DFT results

HISS+SOC predicts that AsBiLa₂ (space group R3̄m) has a density of states within about 0.2 eV of the Fermi energy of 0.111 states/eV per atom.

rSCAN gives CuLaSb (space group P6₃/mmc) a density of states within about 0.2 eV of the Fermi energy of 0.779 states/eV per atom.

BLYP predicts that Ag₂RuW (space group Cmcm) has a density of states within about 0.2 eV of the Fermi energy of 0.574 states/eV per atom.

optB88-vdW predicts that AsP₂Sc₄Te (space group Cmmm) has a density of states within about 0.2 eV of the Fermi energy of 0.258 states/eV per atom.

DFT-PBEsol gives AgScZn₂ (space group Fm3̄m) a density of states within about 0.2 eV of the Fermi energy of 0.366 states/eV per atom, a mean carrier speed at the Fermi energy of 5.958 10⁵ m/s, a ħω_p (directional average) of 4.784 eV and a ρ0λ averaged over transport directions of 13.79 10⁻¹⁶ Ω m².

DFT-HSE06 gives CsF₆LiZn (space group P312) (same cell size and shape as CsLiHgF₆) a density of states within about 0.2 eV of the Fermi energy of 0.963 states/eV per atom.

rSCAN predicts that Ti3GaC (space group Pm-3m) has a density of states within about 0.2 eV of the Fermi energy of 0.576 states/eV per atom.

DFT (LDA) gives Rh3Zn2Sb (space group P-3m1) a density of states within about 0.2 eV of the Fermi energy of 0.536 states/eV per atom.

DFT-HSE06 gives AlAuCaIn (space group Cmc2₁) a density of states within about 0.2 eV of the Fermi energy of 0.234 states/eV per atom.

HSE12s predicts that HfPd₂TiW₂ (space group Imm2) has a density of states within about 0.2 eV of the Fermi energy of 0.602 states/eV per atom.

DFT-PBEsol gives Ti3Ge (space group Cmcm) a density of states within about 0.2 eV of the Fermi energy of 0.928 states/eV per atom, a polycrystalline shear modulus in the Voigt-Reuss-Hill approximation of 61.30 GPa, a Hill Young's modulus EH of 159.5 GPa, a Poisson's ratio νH in the Hill approximation of 0.301, a longitudinal wave speed cL in a polycrystal of 6.106 km s⁻¹ and a vt (polycrystal) of 3.257 km s⁻¹.

DFT-PBEsol predicts that Hf₄RhZr (space group P4/mmm) has a density of states within about 0.2 eV of the Fermi energy of 1.025 states/eV per atom, a polycrystalline shear modulus in the Voigt-Reuss-Hill approximation of 51.00 GPa, a Hill Young's modulus EH of 134.5 GPa, a c11 of 203.8 GPa, a c12 of 81.99 GPa and a c13 of 101.9 GPa.

HISS predicts that N₂YZr (space group P4/mmm) has a density of states within about 0.2 eV of the Fermi energy of 0.185 states/eV per atom and a mean carrier speed at the Fermi energy of 10.59 10⁵ m/s.

DFT-PBEsol predicts that CdTi₃Zn₂ (space group Cmmm) (same cell size and shape as Ti₃Zn₂Ga) has a density of states within about 0.2 eV of the Fermi energy of 1.103 states/eV per atom, a spin polarisation near the Fermi level of -2.41 % and a largest on-site spin moment of 0.219 Bohr magnetons.

DFT (LDA) gives HfNbSi₄W₂ (space group Pm) a density of states within about 0.2 eV of the Fermi energy of 0.429 states/eV per atom.

DFT (LDA) predicts that PtSSe₃Ti (space group P3m1) has a density of states within about 0.2 eV of the Fermi energy of 0.366 states/eV per atom.